| Crystal | Symmetry | Case | Functional | Remark | Result |
|---|---|---|---|---|---|
| Sc$_{4}$CSeS$_{2}$ | Cmmm | - | HSE06 | - | theoretical band-gap energy 0.00 eV |
| LiCrCoIO$_{6}$ | R3 | - | MACE-MPA-0 (machine-learned potential) | doubtful: it relaxed to a cell whose proportions differ from the given one's by over 8% | Debye temperature from elastic constants 402.2 K |
| ScZrTaO$_{6}$(100) surface | P4$_{2}$nm | film thickness 7.2 Å | PBEsol | - | electron affinity χ 4.27 eV |
| NdCo2P2 | I4/mmm | - | r2SCAN | - | magnetization M 0.94 μ_B/atom |
| MgAuCu2 | P4/mmm | neutral Au vacancy, 32-atom cell | HISS | - | near-Fermi-level density of states (DOS, window half-width ≈ 0.4 eV) 0.228 states/eV per atom |
| Zr$_{5}$C$_{4}$N | Immm | - | SG4 | doubtful: it includes the strain energy of another functional's geometry | formation energy per atom -1.14 eV atom⁻¹ |
| Sr$_{2}$Fe$_{2}$OS$_{2}$F$_{2}$ | I4/mmm | point defect V$_\text{O}$[0], supercell size: 36 atoms | PBEsol | doubtful | total spin magnetic moment of the cell 27.49 μB |
| Mg$_{2}$PbS$_{3}$(11-20) surface | P-3m1 | film thickness 7.6 Å | r²SCAN+D3(BJ) | - | ionisation energy 5.13 eV |
| TiNb$_{2}$CN$_{2}$(110) surface | I4/mmm | film thickness 4.3 Å | PBEsol | - | γ$_{surf}$ 1.56 J/m² |
| SrCa$_{2}$Ga$_{2}$(100) surface | I4/mmm | film thickness 12.1 Å | r2SCAN | - | γ$_{surf}$ 0.57 J/m² |
| ZnBi2O6 | P-31m | neutral O vacancy, 27-atom cell, from the pure elements | PBEsol | - | E$_{f}$ 0.45 eV |
| Mg3AuZn2 | P4/mmm | (110) surface, 7.0 Å film | HSE06 | doubtful: the cells may differ in a second way, such as a distortion that only some of them made, so their differences needn't come from the stated change | work function 4.08 eV |